Calculated properties

Compound & Space group & Case & Theory & Result & observed \\
\hline
Ti$_2$MgS$_2$Se$_2$ & C2/m, No. 12 & - & GGA-PBEsol & volume per atom 18.4 Å^3/atom & - \\
CuZr & Pm-3m & - & r²SCAN & mean Fermi velocity ⟨v$_F$⟩ 2.937 10⁵ m/s & - \\
trigonal selenium & - & +3% uniaxial strain along [11-20] & PBE+D3(BJ) & a-axis lattice constant 4.065 Å; lattice constant c 5.106 Å; density 5.285 g cm⁻³; ⟨d$_{NN}$⟩ 2.437 Å; shortest Se nearest-neighbour distance 2.437 Å; longest Se–neighbour distance in the first coordination sphere 2.444 Å & unstrained Se (grey hexagonal, P3121): a = 4.366, c = 4.959 Å; unstrained Se (hexagonal, P3121): density = 4.8 g/cm³ (300 K) \\
zinc-blende BeS & F-43m & -1.5% uniaxial strain along [001] & HSE06@PBE & calculated min. direct gap 6.809 eV & - \\